First-principles data

Calculations on Pt2 Ru1 (P4/nmm, no. 129) with r2SCAN+rVV10 yield a density of 18.70 g/cm³, an energy above competing phases of 1 meV/atom, a cohesive energy of 6.34 eV/atom and a states at Fermi level of 1.09 per eV per atom.